{"formula": "thallium yttrium plutonium telluride (Tl₄Y₃PuTe₈)", "sg": "R3̄m", "xc": "r²SCAN+rVV10", "mean atomic volume [A^3/atom]": 34.4}
{"formula": "sodium nickel gallium fluoride (NaNiGaF₆)", "sg": "P4₂nm", "xc": "r²SCAN+U", "electron DOS effective mass [m₀]": 21, "effective density of states for electrons at T = 300 K [per cm³]": 2.5e+21, "energy separation to the next conduction band of the same spin [eV]": 0.00, "effective hole mass for density of states calculations [m₀]": 27, "effective DOS Nv (T = 300 K) [per cm³]": 3.6e+21, "splitting between the top valence band and the next same-spin band [eV]": 0.00}